## tetragonal BaTiO3, -1% biaxial strain in the (001) plane
DFT-HSE06 results
theoretical energy gap: 3.2 eV
observed: BaTiO3 (P4mm): band gap 3.2 eV (undoped)

## KNbH3 in Pm-3m, -2% biaxial strain in the (111) plane
DFT-PBE results
theoretical energy gap: 0.0 eV

## HfSi2N4 in Cc, at 4 GPa
optB88-vdW results
theoretical energy gap: 2.0 eV

## Ir2NiCuAl4 in Cmmm, -1.2% uniaxial strain along [010]
LDA (VWN) results
DOS within ~0.2 eV of EF: 0.297 states/eV per atom